Relaxed structures from a DFT study of N on O's site near the interface of amorphous HfO2 on amorphous InGa3Zn2O8

They can include metastable forms and reference structures, such as a clean host or a free molecule. Learned potentials proposed many of the starting structures, and made any amorphous part.

A periodic cell (Ga30Hf40In10NO159Zn20, charge +2, net moment 1 μB), relaxed in r2SCAN:
260
Lattice="11 0 0 0 11 0 0 0 25.96" pbc="T T T"
O 6.312 8.404 0.046
Ga 0.859 4.838 0.199
O 0.605 1.323 0.391
Ga 1.807 9.348 0.556
O 4.528 5.743 0.746
O 4.298 10.988 0.662
O 0.447 8.117 0.883
O 3.446 8.45 0.906
Zn 4.741 1.902 0.965
O 10.26 5.845 0.976
In 9.736 2.415 1.101
O 7.633 9.98 1.303
Zn 7.227 0.868 1.711
O 1.833 5.512 1.673
O 7.187 5.848 1.7
Zn 7.07 7.914 1.779
In 9.831 9.779 1.806
O 1.088 10.378 1.95
Ga 1.413 1.298 2.132
O 6.212 2.607 2.142
Zn 5.706 4.565 2.076
Ga 4.506 9.77 2.085
O 3.162 2.034 2.18
Ga 0.53 6.769 2.283
O 8.948 7.825 2.324
O 9.301 0.796 2.447
O 0.585 3.033 2.394
Ga 8.902 5.573 2.526
In 3.486 6.761 2.46
O 8.875 3.691 2.552
Zn 2.637 3.846 2.709
O 5.251 8.08 2.849
O 5.802 0.066 2.98
O 1.738 7.854 3.154
O 4.253 4.896 3.381
O 3.385 10.164 3.497
Zn 7.548 2.843 3.65
O 10.584 5.804 3.563
Zn 4.069 1.02 3.703
Ga 1.536 9.663 3.733
Ga 0.179 4.074 3.904
O 10.321 9.612 3.964
O 1.176 0.752 4.066
O 8.167 6.041 4.269
In 10.088 0.772 4.492
In 9.049 7.943 4.493
Ga 6.754 10.646 4.484
O 1.909 4.294 4.567
Ga 5.447 7.875 4.713
O 7.099 8.882 4.706
O 8.023 0.985 4.921
O 3.495 6.911 4.871
O 10.245 2.951 5.021
O 6.604 3.54 5.12
Ga 3.486 5.059 5.172
O 3.681 1.975 5.265
Ga 7.22 5.179 5.545
O 1.644 9.334 5.596
O 5.896 6.42 5.712
O 5.879 0.25 5.986
In 1.909 1.223 6.019
Ga 2.775 8.031 6.127
Zn 5.051 2.896 6.185
O 4.59 8.693 6.353
O 10.805 0.31 6.538
O 9.742 7.895 6.452
Zn 0.028 9.305 6.672
Ga 7.464 1.138 6.758
Ga 10.445 3.38 6.793
O 4.073 4.528 6.854
Ga 4.757 10.382 7.121
O 1.046 2.619 7.324
O 10.56 5.133 7.255
O 7.958 5.177 7.261
O 3.055 0.028 7.406
Zn 5.66 7.217 7.407
O 6.302 2.325 7.59
O 9.073 2.308 7.553
Ga 9.15 6.59 7.604
O 2.05 7.421 7.702
O 8.302 10.758 7.762
Ga 9.926 0.62 8.188
Zn 0.964 5.846 8.24
O 7.408 7.623 8.224
O 0.426 9.81 8.639
O 5.775 10.398 8.649
In 7.696 3.615 8.674
Ga 4.209 4.666 8.788
Ga 7.477 9.403 8.82
O 4.56 6.661 8.892
Ga 2.216 10.339 8.901
Zn 1.779 2.636 9.022
Zn 5.45 1.58 9.194
O 3.788 2.853 9.159
O 10.232 6.856 9.194
Ga 2.863 7.385 9.438
O 6.019 4.628 9.589
O 2.392 5.451 9.581
O 3.472 9.173 9.589
O 1.962 0.766 9.987
O 9.907 1.006 10.014
Ga 10.76 8.655 9.967
O 8.995 9.273 10.046
O 7.163 2.075 10.096
In 6.349 6.643 10.169
O 8.879 4.144 10.449
O 6.474 8.828 10.476
O 1.359 7.824 10.595
Ga 4.915 9.901 10.601
Ga 9.594 5.846 10.668
O 4.858 0.727 10.794
O 1.186 3.139 10.773
Ga 8.292 0.929 10.976
Zn 0.473 0.415 11.117
In 3.297 2.011 11.237
O 8.183 6.842 11.187
Ga 1.875 4.822 11.406
Zn 7.256 3.487 11.576
Ga 8.045 8.763 11.628
O 3.577 4.053 11.681
O 0.003 5.307 11.689
O 0.063 9.585 11.844
O 5.108 6.72 11.869
In 10.308 3.13 12.03
N 7.682 10.627 12.224
O 4.644 9.474 12.386
O 8.366 2.067 12.504
Ga 4.762 5.087 12.534
Ga 1.135 8.042 12.488
O 0.003 1.275 12.8
O 2.118 6.323 12.818
O 2.845 0.939 12.953
O 6.264 4.147 12.992
Zn 5.713 8.08 13.16
O 7.62 8.163 13.342
O 1.29 3.698 13.353
O 10.597 7.399 13.403
Zn 10.374 10.421 13.459
Zn 3.481 10.217 13.635
O 9.709 4.191 13.81
Hf 0.267 5.504 13.875
O 2.137 8.641 14.018
Hf 7.36 0.856 14.148
Hf 1.56 1.911 14.125
O 4.309 5.272 14.371
Zn 8.998 7.473 14.591
O 5.691 2.056 14.732
Hf 3.182 6.947 14.709
O 8.906 10.701 14.701
O 4.934 7.978 14.93
O 0.527 10.807 15.041
Hf 5.735 4.049 15.068
O 6.111 10.635 15.29
O 8.444 2.158 15.359
O 1.668 5.692 15.371
O 3.012 2.446 15.518
O 3.293 10.582 15.531
O 7.327 5.093 15.608
O 10.078 5.961 15.61
O 0.382 2.2 15.771
Hf 9.129 4.106 15.817
Hf 9.926 0.859 16.105
Hf 4.567 1.007 16.137
O 7.963 7.946 16.135
Hf 1.562 9.482 16.166
Hf 6.156 8.877 16.442
O 2.709 7.707 16.594
O 10.987 8.122 16.7
O 5.398 3.962 17.045
O 10.952 4.139 17.058
Hf 0.686 6.222 17.089
Hf 1.811 3.006 17.165
O 5.472 7.189 17.534
O 10.111 10.399 17.497
O 5.928 1.217 17.623
O 8.432 4.28 17.726
Hf 6.842 5.629 17.821
Hf 9.13 8.514 17.752
O 9.508 1.848 17.881
O 3.477 1.887 17.907
O 4.927 9.717 17.937
O 7.478 9.709 17.912
O 2.122 10.132 17.899
O 2.179 4.84 18.022
Hf 3.681 8.081 18.441
O 1.019 1.809 18.586
O 8.233 6.862 18.676
Hf 5.262 2.852 18.814
Hf 10.049 3.659 18.904
O 10.749 5.777 18.913
O 1.652 7.52 18.982
Hf 6.395 10.951 19.225
Hf 10.066 0.439 19.252
Hf 2.654 0.517 19.335
O 6.071 4.771 19.441
O 10.135 8.451 19.552
O 3.839 6.467 19.685
O 6.903 2.096 19.804
Hf 1.778 5.629 19.932
O 4.61 0.942 20.007
O 3.237 9.423 20.097
O 8.357 10.813 20.121
O 0.759 10.8 20.192
O 0.714 3.92 20.344
O 8.843 4.542 20.266
O 4.163 3.454 20.437
Hf 9.464 6.512 20.445
O 9.831 2.1 20.469
Hf 0.968 8.783 20.516
O 6.131 9.755 20.941
O 2.34 1.619 21.148
Hf 4.739 5.329 21.186
Hf 7.616 3.26 21.277
O 0.408 6.805 21.279
O 8.046 7.691 21.316
Hf 0.534 2.305 21.538
O 2.656 5.605 21.762
Hf 8.099 9.635 21.795
Hf 4.362 9.049 21.862
O 10.261 9.47 21.948
Hf 4.19 2.013 21.995
O 6.636 4.901 21.995
O 5.292 7.184 22.027
O 2.274 8.45 22.171
O 6.21 2.151 22.506
O 9.141 5.721 22.48
O 4.2 10.963 22.523
O 8.686 2.813 22.947
O 4.232 3.976 22.908
Hf 7.236 6.672 22.937
O 0.46 3.48 23.146
Hf 1.619 6.772 23.081
O 0.416 0.936 23.241
O 7.189 8.71 23.495
O 8.655 10.78 23.486
Hf 10.656 10.153 23.747
Hf 9.648 4.376 23.877
O 3.156 1.72 24.033
O 0.318 8.206 23.998
O 4.296 8.925 24.026
Hf 7.079 2.198 24.384
O 3.098 6.373 24.431
O 0.305 5.794 24.538
O 5.792 5.968 24.474
Hf 3.905 10.864 24.554
O 6.052 0.32 24.664
Hf 1.254 2.176 24.672
O 8.461 6.57 24.743
Hf 4.124 4.478 24.786
O 1.912 10.289 24.959
O 8.032 3.898 25.085
Hf 7.486 9.974 25.096
Hf 4.627 7.449 25.347
O 5.417 3.009 25.401
Hf 10.168 7.349 25.407
O 10.66 3.495 25.543
O 2.321 3.817 25.484
O 9.567 9.424 25.518
Zn 7.192 5.454 25.8
O 8.157 1.24 25.923

A periodic cell (Ga30Hf40In10NO159Zn20, charge +3), relaxed in r2SCAN:
260
Lattice="11 0 0 0 11 0 0 0 25.96" pbc="T T T"
O 6.278 8.409 0.039
Ga 0.836 4.816 0.263
O 0.588 1.3 0.358
Ga 1.816 9.319 0.551
O 4.495 5.728 0.75
O 4.274 10.971 0.664
O 0.62 7.947 0.775
O 3.457 8.447 0.931
Zn 4.76 1.873 0.996
O 10.252 5.789 0.981
In 9.683 2.43 1.071
O 7.686 9.955 1.37
Zn 7.256 0.847 1.739
O 1.829 5.491 1.73
O 7.186 5.867 1.709
Zn 7.107 7.961 1.8
In 9.788 9.849 1.831
O 1.025 10.339 1.908
Ga 1.392 1.292 2.095
Zn 5.746 4.556 2.125
Ga 4.515 9.748 2.091
O 3.151 2.012 2.161
O 6.219 2.597 2.154
O 0.595 3.045 2.339
Ga 0.507 6.774 2.296
O 9.114 7.799 2.265
O 9.337 0.872 2.467
Ga 8.909 5.57 2.505
In 3.462 6.755 2.49
O 8.89 3.697 2.561
Zn 2.659 3.821 2.706
O 5.249 8.056 2.851
O 5.772 0.037 2.995
O 1.696 7.856 3.19
O 4.267 4.871 3.381
O 3.351 10.146 3.462
Zn 7.577 2.808 3.632
O 10.589 5.79 3.585
Zn 4.058 0.99 3.669
Ga 1.511 9.672 3.709
Ga 0.208 4.068 3.862
O 1.205 0.756 4.023
O 10.348 9.649 3.986
O 8.154 6.097 4.211
In 9.13 7.939 4.434
Ga 6.791 10.619 4.442
In 10.129 0.81 4.479
O 1.928 4.242 4.587
Ga 5.519 7.857 4.682
O 7.165 8.857 4.652
O 3.498 6.872 4.843
O 8.066 0.946 4.918
O 10.304 2.951 5.008
O 6.643 3.556 5.085
Ga 3.506 5.025 5.159
O 3.739 1.916 5.261
Ga 7.241 5.202 5.47
O 1.705 9.384 5.59
O 5.906 6.413 5.712
O 5.976 0.164 6
In 1.972 1.151 5.993
Zn 5.122 2.85 6.13
Ga 2.818 8.045 6.054
O 4.639 8.661 6.321
O 9.805 7.896 6.407
O 10.886 0.299 6.512
Zn 0.076 9.309 6.633
Ga 7.555 1.027 6.755
Ga 10.588 3.346 6.766
O 4.132 4.483 6.829
Ga 4.823 10.33 7.109
O 8.011 5.238 7.169
O 1.151 2.561 7.343
O 10.615 5.097 7.271
O 3.147 0.014 7.412
Zn 5.744 7.252 7.39
O 6.392 2.269 7.513
O 9.204 2.25 7.487
Ga 9.241 6.588 7.544
O 2.138 7.421 7.651
O 8.431 10.721 7.844
Zn 1.068 5.853 8.12
Ga 10.075 0.618 8.182
O 7.462 7.633 8.297
In 7.82 3.58 8.434
O 0.527 9.848 8.63
O 5.847 10.323 8.64
Ga 4.298 4.636 8.723
O 4.65 6.618 8.89
Ga 7.54 9.414 8.894
Ga 2.327 10.354 8.916
Zn 1.913 2.607 9.034
Zn 5.625 1.413 9.133
O 10.305 6.947 9.12
O 3.929 2.847 9.163
Ga 2.936 7.374 9.375
O 6.171 4.569 9.533
O 2.46 5.425 9.49
O 3.56 9.148 9.592
O 7.381 1.919 9.891
O 2.214 0.795 10.014
O 10.155 0.993 10.02
Ga 10.897 8.712 9.971
O 9.022 4.145 10.145
In 6.415 6.61 10.126
O 9.092 9.296 10.225
Ga 9.73 5.795 10.476
O 1.441 7.739 10.544
O 6.591 8.846 10.589
Ga 4.96 9.857 10.697
O 5.093 0.679 10.848
O 1.23 3.152 10.764
Ga 8.539 0.993 10.921
Zn 7.271 3.602 11.064
Zn 0.75 0.582 11.179
In 3.629 2.095 11.189
O 8.271 6.631 11.161
Ga 1.928 4.872 11.292
O 0.08 5.347 11.631
Ga 8.191 8.421 11.6
O 3.588 4.146 11.679
O 0.397 9.669 11.728
In 10.475 3.176 12.038
O 5.476 6.565 11.991
O 8.512 2.354 12.245
Ga 1.274 8.089 12.432
O 4.505 9.306 12.401
O 6.073 3.521 12.561
Ga 4.912 4.978 12.58
N 8.568 10.843 12.668
O 2.162 6.389 12.819
O 3.046 1.175 12.928
O 0.177 1.271 12.942
Zn 5.804 8.119 13.231
O 10.638 7.522 13.307
O 7.755 8.431 13.334
Zn 10.483 10.364 13.277
O 1.237 3.758 13.425
O 7.855 0.219 13.588
Zn 3.523 10.351 13.582
O 9.649 4.321 13.721
Hf 0.238 5.6 13.81
Hf 7.172 2.43 13.899
O 2.13 8.71 14.071
Hf 1.789 2.029 14.175
O 4.317 5.244 14.328
Zn 9.114 7.723 14.596
Hf 3.145 6.968 14.672
O 5.479 1.927 14.925
O 7.011 4.103 15.014
O 4.969 7.774 14.966
O 10.736 10.343 15.14
O 8.769 2.164 15.178
O 2.82 0.008 15.317
O 1.596 5.779 15.34
O 5.825 10.319 15.338
Hf 4.931 3.783 15.52
O 10.004 6.045 15.548
O 3.015 3.006 15.594
Hf 9.026 4.246 15.724
O 0.685 1.789 15.906
Hf 1.404 9.495 16.104
Hf 9.937 0.939 16.207
O 7.997 7.977 16.151
Hf 4.615 0.43 16.349
Hf 6.11 8.701 16.468
O 2.591 7.769 16.579
O 10.885 8.157 16.806
O 10.821 4.035 16.922
Hf 0.602 6.269 17.074
Hf 1.745 3.005 17.29
O 5.274 4.162 17.375
O 8.189 4.544 17.497
O 4.585 9.732 17.599
O 9.794 10.48 17.627
O 5.872 1.195 17.729
O 5.375 7.163 17.694
O 1.904 10.278 17.802
O 9.405 1.95 17.908
Hf 9.018 8.564 17.872
O 3.361 1.881 17.969
O 2.038 4.878 18.021
O 7.233 9.619 18.058
Hf 6.687 5.666 18.267
Hf 3.539 8.051 18.468
O 0.862 1.85 18.721
O 10.601 5.791 18.82
O 8.078 6.973 18.835
Hf 9.961 3.732 18.896
Hf 5.136 2.778 18.977
O 1.566 7.524 18.986
Hf 10.022 0.546 19.331
Hf 6.438 0.017 19.404
Hf 2.553 0.504 19.386
O 10.071 8.427 19.611
O 3.739 6.429 19.74
O 5.995 4.671 19.774
O 6.856 2.095 19.878
O 4.552 0.92 20.043
Hf 1.711 5.662 19.973
O 3.192 9.441 20.033
O 8.627 4.595 20.095
O 0.685 10.787 20.214
O 8.351 10.845 20.22
O 0.565 3.985 20.307
O 9.713 2.206 20.519
O 4.015 3.428 20.527
Hf 9.408 6.508 20.489
Hf 0.865 8.784 20.588
O 6.112 9.766 21.015
O 2.257 1.626 21.171
O 0.356 6.787 21.276
Hf 7.557 3.308 21.364
Hf 4.63 5.296 21.369
O 8.045 7.688 21.401
Hf 0.465 2.363 21.569
O 2.548 5.55 21.806
Hf 4.305 9.033 21.898
Hf 8.102 9.627 21.911
O 5.251 7.18 22.044
O 10.262 9.467 21.989
Hf 4.108 2.007 22.102
O 2.246 8.414 22.144
O 6.564 4.884 22.173
O 9.091 5.6 22.391
O 6.144 2.156 22.513
O 4.123 10.948 22.529
O 8.621 2.833 23.01
O 4.161 3.979 22.995
Hf 7.218 6.661 22.994
O 0.429 3.524 23.145
O 0.376 0.962 23.232
Hf 1.582 6.743 23.154
O 8.681 10.763 23.548
O 7.231 8.69 23.574
Hf 10.676 10.158 23.811
Hf 9.581 4.419 23.96
O 0.264 8.177 23.983
O 4.266 8.912 24.017
O 3.126 1.7 24.053
Hf 7.053 2.185 24.43
O 3.083 6.375 24.431
O 5.785 5.98 24.514
O 0.283 5.778 24.565
Hf 3.886 10.843 24.581
O 6.028 0.295 24.66
Hf 1.219 2.195 24.673
O 8.525 6.412 24.694
Hf 4.099 4.494 24.902
O 1.877 10.247 24.935
O 8.022 3.849 25.2
Hf 7.483 9.995 25.212
O 5.386 2.994 25.425
Hf 4.637 7.469 25.389
O 10.651 3.477 25.533
O 2.296 3.809 25.526
Hf 10.164 7.352 25.459
O 9.608 9.405 25.562
Zn 7.164 5.435 25.831
O 8.151 1.204 25.886

A periodic cell (Ga30Hf40In10NO159Zn20, charge +3, net moment 2 μB), relaxed in r2SCAN:
260
Lattice="11 0 0 0 11 0 0 0 25.96" pbc="T T T"
O 6.297 8.398 0.029
Ga 0.849 4.802 0.249
O 0.634 1.282 0.31
Ga 1.844 9.304 0.571
O 4.508 5.727 0.726
O 4.325 10.966 0.653
O 0.613 7.958 0.801
O 3.496 8.449 0.925
Zn 4.784 1.867 0.994
In 9.674 2.436 1.049
O 10.285 5.789 0.963
O 7.713 9.926 1.378
O 1.853 5.486 1.715
O 7.197 5.857 1.689
Zn 7.298 0.821 1.794
Zn 7.091 7.95 1.801
In 9.813 9.781 1.844
O 1.059 10.335 1.93
Zn 5.742 4.562 2.044
Ga 1.407 1.284 2.066
Ga 4.559 9.768 2.11
O 3.164 2.011 2.151
O 6.209 2.617 2.18
O 0.597 3.045 2.286
Ga 0.539 6.765 2.302
O 9.058 7.742 2.34
O 9.394 0.841 2.404
Ga 8.893 5.591 2.543
In 3.503 6.767 2.452
O 8.878 3.703 2.561
Zn 2.669 3.821 2.663
O 5.287 8.056 2.871
O 5.803 0.042 3.018
O 1.749 7.851 3.177
O 4.289 4.86 3.349
O 3.391 10.2 3.47
O 10.586 5.793 3.571
Zn 4.098 1.047 3.708
Zn 7.511 2.896 3.662
Ga 1.582 9.679 3.722
Ga 0.193 4.065 3.798
O 1.216 0.793 4.02
O 10.309 9.632 4.002
O 8.134 6.015 4.302
In 10.104 0.801 4.412
O 1.906 4.273 4.55
In 9.039 7.928 4.483
Ga 6.726 10.625 4.546
Ga 5.508 7.774 4.73
O 8.001 1.017 4.793
O 3.616 6.893 4.811
O 7.101 8.864 4.772
O 10.292 2.959 4.956
Ga 3.522 5.021 5.084
O 3.741 2.168 5.191
O 6.779 3.456 5.359
O 1.712 9.309 5.57
Ga 7.354 5.179 5.715
O 5.94 6.349 5.841
In 1.944 1.444 5.936
O 5.837 0.359 6.001
Ga 2.834 7.994 6.064
O 4.62 8.744 6.332
O 10.875 0.347 6.416
Zn 5.003 2.949 6.363
O 9.753 7.898 6.424
Ga 7.4 1.498 6.534
Zn 0.046 9.304 6.509
Ga 10.428 3.486 6.691
O 3.78 4.548 6.905
Ga 4.732 10.435 7.135
O 10.959 5.16 7.172
O 3.056 0.186 7.288
O 1.062 2.771 7.335
O 8.276 5.227 7.348
O 9.027 2.436 7.384
Zn 5.681 7.362 7.431
Ga 9.679 6.461 7.53
O 2.178 7.115 7.52
O 8.167 10.895 7.488
Zn 1.838 5.079 7.616
O 6.343 2.436 7.722
Ga 9.786 0.68 7.839
O 0.5 9.584 8.446
O 7.171 7.925 8.486
Ga 7.415 9.702 8.698
Ga 2.161 10.361 8.675
O 5.693 10.528 8.783
In 7.799 3.61 8.892
Ga 4.377 4.663 8.886
O 4.627 6.664 8.882
Zn 0.739 2.236 9.123
O 4.079 2.854 9.223
O 3.487 9.201 9.228
Zn 5.601 1.552 9.299
O 10.084 7.067 9.261
Ga 2.914 7.313 9.251
O 6.164 4.723 9.527
O 2.609 5.278 9.547
O 10.114 1.131 9.55
O 1.802 0.681 9.86
Ga 0.125 8.5 9.872
In 6.391 6.719 10.176
O 8.536 9.909 10.195
O 9.198 4.2 10.311
O 7.378 1.959 10.373
O 1.608 7.591 10.538
Ga 4.683 9.963 10.576
O 1.08 3.182 10.705
Ga 9.588 5.953 10.684
Ga 8.726 0.717 10.793
In 3.065 2.067 10.858
O 4.816 0.822 11.038
O 6.134 8.792 11.133
Ga 1.849 4.891 11.247
O 8.19 6.974 11.289
Zn 0.65 0.256 11.465
O 0.146 9.396 11.53
O 0.08 5.476 11.647
Ga 7.976 8.822 11.663
O 5.084 6.36 11.77
Zn 6.165 2.082 11.992
In 10.28 3.217 11.967
O 3.645 9.317 12.005
O 3.26 3.835 12.099
O 9.951 1.091 12.217
N 7.413 0.045 12.329
O 2.136 1.006 12.535
Ga 1.266 8.096 12.458
Ga 4.718 4.851 12.63
Zn 4.994 8.069 12.655
O 2.175 6.383 12.87
O 5.768 3.459 13.202
O 7.043 0.766 13.28
O 0.959 3.634 13.319
O 8.542 9.034 13.346
Zn 3.065 10.389 13.435
O 10.791 7.443 13.468
O 9.439 4.343 13.581
Hf 0.176 5.511 13.792
Zn 9.635 10.577 13.764
Hf 2.323 2.379 14.024
O 2.07 8.735 14.195
O 4.383 5.42 14.385
Zn 9.224 7.74 14.609
O 4.841 8.06 14.584
Hf 3.059 6.887 14.699
O 3.465 0.616 14.817
O 0.358 10.678 14.886
Hf 5.371 3.814 15.322
O 1.583 5.596 15.31
O 1.074 2.107 15.505
O 8.938 2.232 15.477
O 3.357 3.261 15.532
O 9.985 5.935 15.528
O 5.941 1.952 15.584
Hf 8.868 4.227 15.598
O 8.929 10.736 15.607
O 7.024 5.009 15.655
O 6.132 10.456 15.689
O 7.922 7.958 16.084
Hf 5.999 8.502 16.119
Hf 1.226 9.418 16.165
Hf 10.502 1.056 16.262
Hf 7.503 0.877 16.368
Hf 4.45 0.357 16.517
O 2.566 7.686 16.595
O 10.816 7.999 16.644
O 10.905 3.991 16.88
Hf 0.54 6.087 16.997
Hf 1.943 3.116 17.092
O 5.318 4.047 17.349
O 2.499 10.515 17.339
O 5.407 7.015 17.449
O 4.8 9.481 17.528
O 10.698 10.335 17.465
O 8.403 4.189 17.634
Hf 9.074 8.574 17.698
O 5.972 1.039 17.872
O 9.121 1.492 17.887
O 3.461 1.897 17.948
O 2.105 4.953 17.946
Hf 6.8 5.498 17.884
O 0.685 1.825 18.101
O 7.855 10.146 18.142
Hf 3.626 7.934 18.377
O 8.222 6.902 18.625
Hf 10.045 3.441 18.737
O 10.685 5.731 18.831
Hf 5.231 2.824 18.948
O 1.594 7.598 19.007
Hf 9.956 0.139 19.241
Hf 2.719 0.406 19.334
O 10.017 8.737 19.52
Hf 6.583 0.086 19.631
O 6.162 4.725 19.63
O 3.774 6.369 19.656
O 6.929 2.138 19.916
Hf 1.68 5.635 19.894
O 3.351 9.444 19.913
O 0.862 10.714 19.979
O 4.633 0.917 20.076
O 0.742 3.828 20.153
O 8.906 4.369 20.164
O 10.016 1.909 20.293
Hf 9.383 6.356 20.388
O 4.118 3.441 20.484
O 8.385 10.962 20.547
Hf 0.862 8.761 20.569
O 2.321 1.595 21.019
O 6.183 9.71 21.074
O 0.281 6.763 21.216
Hf 4.642 5.316 21.261
Hf 7.559 3.403 21.364
O 8.117 7.631 21.354
Hf 0.534 2.295 21.491
O 2.548 5.562 21.725
Hf 4.343 9.025 21.861
O 5.268 7.18 22.011
O 10.373 9.482 21.992
Hf 8.218 9.551 21.973
Hf 4.14 2.004 22.07
O 6.499 4.893 22.134
O 2.281 8.388 22.064
O 8.998 5.512 22.351
O 6.137 2.151 22.515
O 4.124 10.938 22.505
O 4.134 3.986 22.943
O 8.637 2.789 22.955
Hf 7.231 6.644 22.964
O 0.408 3.486 23.084
Hf 1.616 6.721 23.11
O 0.485 0.919 23.191
O 7.293 8.637 23.594
O 8.778 10.702 23.612
Hf 10.778 10.146 23.846
Hf 9.61 4.372 23.908
O 3.155 1.693 24.027
O 0.329 8.158 23.974
O 4.299 8.904 23.987
Hf 7.061 2.154 24.406
O 3.108 6.373 24.387
O 0.311 5.748 24.511
O 5.815 5.965 24.501
O 6.066 0.255 24.62
Hf 1.245 2.205 24.634
Hf 3.925 10.833 24.562
O 8.567 6.39 24.659
Hf 4.124 4.482 24.843
O 1.916 10.208 24.941
O 8.045 3.821 25.155
Hf 7.53 9.977 25.231
O 5.403 2.98 25.404
Hf 10.207 7.313 25.427
Hf 4.666 7.463 25.363
O 10.666 3.464 25.512
O 2.316 3.818 25.491
O 9.656 9.358 25.593
Zn 7.225 5.424 25.807
O 8.135 1.191 25.902
